Computed values

Formula  Method  Remark  Schottky barrier Φn [eV]  Schottky barrier Φp [eV]
β-Ta₂N(10-10)/zinc-blende BN(110) contact  r²SCAN+rVV10 with HSE06 band edges  this method failed a lab check: a barrier's change between two metals on one substrate  3.16  2.64
H-terminated diamond(110)/Ni₂Si interface  r²SCAN with HSE06 band edges  this method failed its lab check  4.89  0.41